DFT results

NbN (Fm-3m) by derived from VASP (r2SCAN) and from the RPA on formation and cohesion (on r2SCAN's orbitals) => formation energy difference (RPA − DFT) 0.06 eV per atom
rock-salt LaS (Fm-3m) by derived from our DFT code (r2SCAN) and from the RPA on formation and cohesion (on PBEsol's orbitals) => formation energy difference (RPA − DFT) 0.16 eV per atom
tetragonal potassium azide (I4/mcm) by derived from VASP (r2SCAN) and from the RPA on formation and cohesion (on r2SCAN's orbitals) => formation energy difference (RPA − DFT) 0.18 eV per atom